First-principles data

Crystal	Symmetry	Theory	Result
Pb4GdSb3O13	R3m	DFT-r2SCAN	magnetisation 0.26 T
Au1 Ga2 La1	Cmcm, No. 63	DFT-r2SCAN	bulk modulus 88 GPa
Er1 La1 Te3	Cmcm, No. 63	r²SCAN+rVV10	nearest neighbours (Er–Te) 2.95 Å; nearest neighbours (La–Te) 3.19 Å
Ge1 Mn1 Pt5	P4/mmm, No. 123	DFT-r2SCAN	plasma frequency 5.20 eV; rms Fermi velocity 5.44 ×10⁵ m/s; resistivity times mean free path 11.5 ×10⁻¹⁶ Ω m²; lowest plasma frequency 4.76 eV; highest plasma frequency 5.40 eV; resistivity times mean free path along best axis 10.9 ×10⁻¹⁶ Ω m²
Pt1 Rh5 Se8	F-43m, No. 216	DFT-r2SCAN	plasma frequency 2.36 eV; rms Fermi velocity 2.43 ×10⁵ m/s; resistivity times mean free path 25.1 ×10⁻¹⁶ Ω m²
Fe1 Sn3 Te1	Pm-3m, No. 221	r²SCAN+rVV10	net moment 0.00 μB per atom
F6 Hg3 Mo1 Te2	C2/m, No. 12	r²SCAN+U+rVV10	mean Bader basin volume (Hg) 25.6 Å³; mean Bader basin volume (Mo) 10.6 Å³; mean Bader basin volume (Te) 31.1 Å³; mean Bader basin volume (F) 14.9 Å³
Hf2 Pd3 Zr1	Cmmm, No. 65	DFT-r2SCAN	electrons per atom (filled shells, Hf 5d) 2.9; band centre from the Fermi level (filled shells, Hf 5d) -2.76 eV; electrons per atom (filled shells, Zr 4d) 3.0; band centre from the Fermi level (filled shells, Zr 4d) -2.18 eV; electrons per atom (filled shells, Pd 4d) 9.2; band centre from the Fermi level (filled shells, Pd 4d) -3.98 eV
As1 La4 Si1 Te2	P2/m, No. 10	r²SCAN+rVV10	colour CIELAB (L*) 61; colour CIELAB (a*) -3; colour CIELAB (b*) -5; colour CIELAB (C*) 6
Ba1 Ge1 N4 Y2	Cmcm, No. 63	r²SCAN + spin-orbit coupling	valence spin splitting 0.00 meV; valence spin splitting coefficient α 0.00 eV Å; conduction spin splitting 0.00 meV; conduction spin splitting coefficient α 0.00 eV Å
Ge2 Rb2 S5	C2/c, No. 15	r²SCAN+rVV10	electron density of states mass 0.81 m_e; effective density of conduction states at 300 K 1.8e+19 per cm³; distance to the next conduction band 0.01 eV; hole mass 3.5 m_e; hole density of states mass 6.1 m_e; effective density of valence states at 300 K 3.7e+20 per cm³
Ag1 Sr1 Te3 V1	P2<sub>1</sub>/m, No. 11	r²SCAN+rVV10	states at Fermi level with spin-orbit coupling 0.57 per eV per atom